DFT results

Formula; Space group; System; Functional; Remark; Result
α-quartz SiO2; P3221; Zr on Si's site next to interstitial F, in its lowest form at each charge; DD-r²SCAN; not checked against measurements; "minimum principal component of the elastic dipole tensor, charge state -1, Fermi level at the valence band maximum (positive for expansion) 4.7 eV; elastic dipole tensor, middle principal component, q = -1, EF at VBM, positive if the defect expands the lattice 8.1 eV; largest eigenvalue of the defect force-dipole tensor at charge -1, with the Fermi level at the valence band edge (positive when the defect expands the lattice) 17.4 eV"
SiCl2CH3* → CH3* + SiCl2* on Si-terminated Mo5Si3(110); -; -; harmonic transition-state theory on RPBE//rev-vdW-DF2; -; "log10(k1/s⁻¹), forward step, T = 200 °C 1.9; log10(k1/s⁻¹), forward step, T = 300 °C 3.8; log10(k1/s⁻¹), forward step, T = 400 °C 5.2; log10 of the reverse rate coefficient in s⁻¹ per surface site at 300 °C, for unit coverages of the reacting species 2.5"